DFT results

Compound, Case, Functional, Remark, Result
CsCl-type RuAl(110) / about 10 Å of melt-quenched W2C / CsCl-type RuAl(110) junction, "lowest-energy of 3 small samples, layers listed bottom to top, close-packed rows parallel", r²SCAN, a learned potential made the glass, net Bader charge of the lower RuAl layer normalised by area 1.1 e/nm²; Q_Bader/A of the W2C -2.5 e/nm²; areal net Bader charge of the upper RuAl 1.4 e/nm²
CsCl-type RuAl(110) / one sheet of h-BN / CsCl-type RuAl(110) junction, "stacking order bottom→top, 5:12:5 surface-cell matching, strains up to 1.4%, each layer's close-packed direction rotated by 5°, then 5°, relative to the one beneath, sheet aligned by its zigzag rows", r2SCAN+rVV10, an idealized interface; a layer is distorted or partly rebuilt, net Bader charge of the lower RuAl layer normalised by area 1.2 e/nm²; net Bader charge per area of the h-BN -2.3 e/nm²; areal net Bader charge of the upper RuAl 1.1 e/nm²